Computed values

Mo at the (11-23)[1-100] symmetric tilt grain boundary in hcp Ru, most stable site, one solute atom per 0.83 nm² by r2SCAN -> shortest Mo-Ru distance from the solute 2.65 Å, Bader charge of the Mo solute 0.83 e, Voronoi volume of the Mo solute 15.6 Å³